Simulation summary

* ordered InAs$_{0.75}$Sb$_{0.25}$ in P1: DFT-HSE06 calculated widest band gap in the vicinity of the Fermi level 0.249 eV, calculated energy of the lowest unoccupied state relative to the highest occupied state 0.249 eV